First-principles data

We ran r2SCAN on an O atom (bonded to 2 In, 1 Ga and 1 Zn; 3.50 Å from the defect) at interstitial H (charge -1; as a hydroxyl; nearest metals Zn at 2.2 Å, Zn at 2.3 Å, In at 2.5 Å, In at 2.6 Å and In at 2.7 Å) in a-InGaZnO4 (cooling rate 270 K/ps) (remark: such values missed their lab check; a learned potential made the glass; metals trap two of the electrons, and in HSE06 such forms are almost never as stable as charge +1; includes a lasting rearrangement of the glass) and found that its ¹⁷O quadrupolar coupling constant C_Q is 3.68 MHz and its asymmetry ηQ of the quadrupole coupling tensor is 0.40.